formula  method  mixing enthalpy with respect to F4̄3m GaP and F4̄3m InP [meV atom⁻¹]
CuAu-ordered In₀.₅Ga₀.₅P  AM05  25.18